Simulation summary

Crystal & Space group & System & Method & Remark & Result \\
\hline
Al$_4$P$_3$As & R3m & -1% biaxial strain in the (0001) plane & DFT-r2SCAN & - & atomic volume 20.7 Å³ per atom \\
MgAg$_2$GeO$_4$ & I-4 & - & DFT-r2SCAN & - & electron effective mass 0.30 m0 \\
SnBi$_2$Se$_2$Te$_2$ & R3m & +1.6% biaxial strain in the (0001) plane & rVV10 & - & atomic volume 33.0 Å³ per atom \\
Sc$_3$SeTe$_2$ & Immm & - & DFT-PBEsol & - & Debye temperature from elastic constants 289.0 K \\
LuAuO2 & P63/mmc & - & N12 & - & direction-averaged hole mass m$_h$ (harmonic mean) 0.774 m0; Voigt–Reuss–Hill shear modulus 34.50 GPa; E$_{VRH}$ 95.13 GPa; C11 189.0 GPa; C12 66.09 GPa \\
Ca$_2$CdTeO$_6$ & R3 & - & r²SCAN+D4 & - & lowest zone-center optical phonon frequency (negative if imaginary) 127.2 cm⁻¹; average ε$_∞$ 3.765; directionally averaged long-wavelength refractive index 1.940; linear birefringence (e-ray index minus o-ray index) -0.026 \\
Mg$_3$Zn$_3$Se$_4$Te$_2$ & P3m1 & - & PET-OMat-S (machine-learned potential) & - & Voigt–Reuss–Hill shear modulus 18.39 GPa; E$_{VRH}$ 48.51 GPa; C11 75.74 GPa; C12 32.72 GPa; C13 26.82 GPa; C33 77.33 GPa \\
BaSnF6 & R-3m & uniaxial strain ∥ [11-20]: +2% & DFT-PBEsol & - & theoretical direct band gap 5.040 eV \\
Sc2InAuO6 & P-1 & - & DFT-r2SCAN & - & atomic volume 11.8 Å³ per atom \\
PdRuF$_6$ & R-3 & +0.5% biaxial strain in the (0001) plane & DFT-r2SCAN & without LO-TO splitting & highest optical phonon frequency at Γ 579 cm⁻¹ \\
Mg2CdZn2S5 & I-4m2 & +3% biaxial strain in the (001) plane, other dimensions held & r²SCAN+D4 & - & theoretical direct band gap 2.576 eV \\
Nb$_2$MoRu & Fm-3m & - & rSCAN & - & DOS within ~0.2 eV of E$_F$ 0.477 states/eV per atom; average v$_F$ 3.867 10⁵ m/s \\